DFT results

Calculations on FE Hf₀.₅Zr₀.₅O₂(001) (Pca2_1) between Si-terminated CoSi₂(001) plates with no voltage across them (8 cation planes thick, ordered alloy, fluorite-type CoSi2 strained to fit the film, abrupt single-domain model, polarization counted from cubic fluorite, with 1/2 O removed and 1/2 F added for each outermost cation at its top interface, polarized away from the top interface, at the interface that the polarization points away from) with r²SCAN+rVV10 (remark: not checked against measurements; the electrode is strained by up to 5.1%) yield an areal density of contacts from the film's O to the electrode's Si of 3.8 per nm², a shortest length of contacts from the film's O to the electrode's Si of 1.70 Å, a mean length of contacts from the film's O to the electrode's Si of 1.70 Å, an areal density of contacts from the film's F to the electrode's Si of 3.8 per nm², a shortest length of contacts from the film's F to the electrode's Si of 1.85 Å and a mean length of contacts from the film's F to the electrode's Si of 1.85 Å.